With HISS, we obtain for the (100) face of tetragonal InGa3 (I4/mmm) (10.2-Å-thick slab) a calculated energy band gap of 0.00 eV.

Calculations on Sr2CdO3 (Immm) with sX-LDA yield a calculated energy band gap of 3.02 eV.

Calculations on a thin (001)-oriented layer of CaIrO3 (thickness ~10 Å, Se replacing the outermost O atoms) with HSE06 (remark: doubtful) yield a calculated energy band gap of 0.37 eV.

Calculations on the (001) face of orthorhombic HfCoSi (Pnma) (10.5-Å-thick slab) with LDA yield a calculated energy band gap of 0.00 eV.

As measured, LaAlO3 (perovskite) has a band gap of 5.6 eV (d-state bandgap). With r²SCAN, we obtain for LaAlO3 (Imma) a calculated energy band gap of 4.24 eV.

In the lab, bulk Rb2Te (phase not stated) shows a band gap of 3.3 eV. With PBEsol, we obtain for the (010) face of alpha-Rb2Te (Pnma) (8.2-Å-thick slab) a calculated energy band gap of 1.41 eV.

With r2SCAN+D3(BJ), we obtain for monoclinic Po6Bi4As2Se3 (C2/m) (remark: doubtful: the gap is so narrow that the bands may be crossed or inverted) a calculated energy band gap of 0.12 eV.

With HISS, we obtain for monoclinic Zr2TiSnTe8 (P2/m) a calculated energy band gap of 0.00 eV.

With PBEsol, we obtain for the (100) face of tetragonal NiAg2Cu4 (I4mm) (6.9-Å-thick slab) a calculated energy band gap of 0.00 eV.

Experiment gives VC0.5 (alloy, orthorhombic, Pbcn) a band gap of 0 eV (a metal, no gap). Calculations on alpha-CV2 with HSEsol yield a calculated energy band gap of 0.00 eV.

Calculations on the (110) surface of Ba8AuIn2 (C2/m) (11.2 Å film) with r²SCAN yield a calculated energy band gap of 0.00 eV.

Calculations on the (11-20) face of rhombohedral InGaO2 (R-3m) (4.5-Å-thick slab) with PBEsol (remark: doubtful: so small a gap may close between the k-points) yield a calculated energy band gap of 0.03 eV.

Calculations on Sc2MnRh3 (Cmmm) with HSEsol yield a calculated energy band gap of 0.00 eV.

With HSE06, we obtain for the (110) face of tetragonal SrCuGe (I41md) (12.1-Å-thick slab) a calculated energy band gap of 0.00 eV.

Calculations on the (11-20) face of hexagonal MnFe2Co (P-6m2) (4.9-Å-thick slab) with HISS yield a calculated energy band gap of 0.00 eV.

Calculations on a (110) film of YAg2In (about 10 Å thick) with HSE06 yield a calculated energy band gap of 0.00 eV.

With PBEsol, we obtain for the (10-10) face of trigonal Ta2Nb (P-3m1) (8.0-Å-thick slab) a calculated energy band gap of 0.00 eV.

Calculations on BaScIrO6 (P312) with PBEsol yield a calculated energy band gap of 0.00 eV.

With LAK, we obtain for orthorhombic BaPtGaSnGe (Aem2) a calculated energy band gap of 0.00 eV.

Calculations on a free-standing 2D crystal of monoclinic SnPtSe4 (C2/m) (number of layers: 1) with r2SCAN+rVV10 yield a calculated energy band gap of 1.02 eV.

Calculations on orthorhombic EuI2 (Pbca) with HSE06 yield a calculated energy band gap of 3.38 eV.

Calculations on a free-standing 2D crystal of rhombohedral Ca2MnI6 (R-3) (number of layers: 1) with HSE06 yield a calculated energy band gap of 4.27 eV.

Calculations on a free-standing 2D crystal of monoclinic HfPtS3Se (Pm) (2L) with rVV10 yield a calculated energy band gap of 0.65 eV.

When AuAl (phase not stated) is measured, the band gap is 0 eV (metallic, no gap). With HSEsol, we obtain for AuAl (P63/mcm) a calculated energy band gap of 0.00 eV.